Calculations on a two-atom system of uncharged Co and Au in free space (lowest electronic state found, spin-unrestricted) with scalar-relativistic r2SCAN yield an expectation value of S² (0.8 Å apart) of 0.00, an expectation value of S² (0.9 Å apart) of 0.00, an expectation value of S² (1 Å apart) of 2.07, an expectation value of S² (1.1 Å apart) of 2.46, an expectation value of S² (1.2 Å apart) of 6.01 and an expectation value of S² (1.3 Å apart) of 2.05.
Calculations on a two-atom system of uncharged Ag and In in free space (lowest electronic state found, spin-unrestricted) with scalar-relativistic r2SCAN yield an expectation value of S² (2.4 Å apart) of 0.00.
Calculations on a two-atom system of uncharged Cu and Hg in free space (lowest electronic state found, spin-unrestricted) with scalar-relativistic r2SCAN yield an expectation value of S² (1.4 Å apart) of 0.76, an expectation value of S² (1.5 Å apart) of 0.76, an expectation value of S² (1.6 Å apart) of 0.76, an expectation value of S² (1.8 Å apart) of 0.76, an expectation value of S² (2 Å apart) of 0.76 and an expectation value of S² (2.2 Å apart) of 0.76.
With scalar-relativistic r2SCAN, we obtain for a two-atom system of uncharged C and Te in free space (lowest electronic state found, spin-unrestricted) an expectation value of S² (0.45 Å apart) of 2.00, an expectation value of S² (0.5 Å apart) of 2.00, an expectation value of S² (0.6 Å apart) of 2.00, an expectation value of S² (0.7 Å apart) of 2.01, an expectation value of S² (0.8 Å apart) of 2.01 and an expectation value of S² (0.9 Å apart) of 2.01.
Calculations on a two-atom system of uncharged Rh and Cd in free space (lowest electronic state found, spin-unrestricted) with scalar-relativistic r2SCAN yield an expectation value of S² (2.4 Å apart) of 1.08.
With scalar-relativistic r2SCAN, we obtain for a two-atom system of uncharged K and Hg in free space (lowest electronic state found, spin-unrestricted) an expectation value of S² (1.3 Å apart) of 0.76, an expectation value of S² (1.4 Å apart) of 0.76, an expectation value of S² (1.5 Å apart) of 0.76, an expectation value of S² (1.6 Å apart) of 0.76, an expectation value of S² (1.8 Å apart) of 0.76 and an expectation value of S² (2 Å apart) of 0.75.
With scalar-relativistic r2SCAN, we obtain for a two-atom system of uncharged Mo and I in free space (lowest electronic state found, spin-unrestricted) an expectation value of S² (1.4 Å apart) of 0.76, an expectation value of S² (1.5 Å apart) of 0.76, an expectation value of S² (1.6 Å apart) of 8.76, an expectation value of S² (1.8 Å apart) of 8.77, an expectation value of S² (2 Å apart) of 8.77 and an expectation value of S² (2.2 Å apart) of 8.77.
Calculations on a two-atom system of uncharged N and O in free space (lowest electronic state found, spin-unrestricted) with scalar-relativistic r2SCAN yield an expectation value of S² (0.6 Å apart) of 0.75, an expectation value of S² (0.7 Å apart) of 0.75, an expectation value of S² (0.8 Å apart) of 0.75, an expectation value of S² (0.9 Å apart) of 0.75 and an expectation value of S² (1 Å apart) of 0.75.
With scalar-relativistic r2SCAN, we obtain for an isolated pair of neutral F and V atoms (lowest electronic state found, spin-unrestricted) an expectation value of S² (0.9 Å apart) of 2.02, an expectation value of S² (1 Å apart) of 2.03, an expectation value of S² (1.1 Å apart) of 2.04, an expectation value of S² (1.2 Å apart) of 2.06, an expectation value of S² (1.3 Å apart) of 6.01 and an expectation value of S² (1.4 Å apart) of 6.01.
With scalar-relativistic r2SCAN, we obtain for an isolated pair of neutral Li and Re atoms (lowest electronic state found, spin-unrestricted) an expectation value of S² (1.5 Å apart) of 2.54, an expectation value of S² (1.6 Å apart) of 6.07, an expectation value of S² (1.8 Å apart) of 6.07, an expectation value of S² (2 Å apart) of 6.09 and an expectation value of S² (2.2 Å apart) of 6.14.
With scalar-relativistic r2SCAN, we obtain for a two-atom system of uncharged Y and Zr in free space (lowest electronic state found, spin-unrestricted) an expectation value of S² (1.3 Å apart) of 3.76, an expectation value of S² (1.4 Å apart) of 3.76, an expectation value of S² (1.5 Å apart) of 3.76, an expectation value of S² (1.6 Å apart) of 3.77, an expectation value of S² (1.8 Å apart) of 0.76 and an expectation value of S² (2 Å apart) of 0.79.
Calculations on an isolated pair of neutral Ar and Hf atoms (lowest electronic state found, spin-unrestricted) with scalar-relativistic r2SCAN yield an expectation value of S² (3.5 Å apart) of 2.02.